Calculated properties

compound	symmetry	system	theory	remark	result
orthorhombic Si3C	Imm2, No. 44	(001) biaxial strain, ε = -3%	DFT-PBEsol	-	lowest optical-branch frequency at the BZ center (negative for an imaginary mode) 60.85 cm⁻¹
trigonal ordered GaAs0.5Sb0.5	P3m1, No. 156	-	WC	-	cell volume per atom 25.8 Å3/atom
cubic ordered NiGa0.5Al0.5	Fm-3m, No. 225	-	SOGGA	-	lowest optical-branch frequency at the BZ center (negative for an imaginary mode) 168.7 cm⁻¹
Ti2InB6	R-3m	-	SCAN	doubtful: it includes the strain energy of another functional's geometry	formation energy per atom -0.39 eV per atom